Computed values

crystal & case & functional & result \\
\hline
aqueous species Cu(C4H4O5)(H2O)3⁻ & roughly seesaw, singlet, ligand bound by 1 carboxyl O, protonated at alcohol O; ligand, in any protonation state: L-malate & ωB97M-V/SMD//B3LYP-D4 with no outer waters & partial charge on Cu from IAO population analysis 0.72 e; intrinsic atomic orbital charge on the L-malate ligand -1.71 e; mean q_IAO per H₂O ligand 0.00 e; IAO charge on the most positive H 0.436 e \\
[Cu(C5H10NO2S)(H2O)2] in aqueous solution & distorted tetrahedral, singlet, ligand bound by 1 amine N and 1 thioether S; ligand, in any protonation state: L-methioninate & ωB97M-V/SMD//B3LYP-D4 with no outer waters & partial charge on Cu from IAO population analysis 0.69 e; intrinsic atomic orbital charge on the L-methioninate ligand -0.71 e; mean q_IAO per H₂O ligand 0.01 e; IAO charge on the most positive H 0.429 e \\
Cu(C6H18N4)(H2O)²⁺ (aq) & square pyramidal, doublet, ligand bound by 4 amine N; ligand, in any protonation state: triethylenetetramine & ωB97M-V/SMD//B3LYP-D4 with no outer waters & partial charge on Cu from IAO population analysis 1.28 e; intrinsic atomic orbital charge on the triethylenetetramine ligand 0.67 e; IAO charge on the water ligand 0.04 e; IAO charge on the most positive H 0.425 e; net spin population (α − β) on Cu 0.65 \\